- tetragonal ScAlN2 [I4_1/amd]: PBEsol volume 9.9 Å³ per atom
- monoclinic Pb3C2Ge [P2_1]: PET-MAD-S 1.6 (machine-learned potential) volume 22.7 Å³ per atom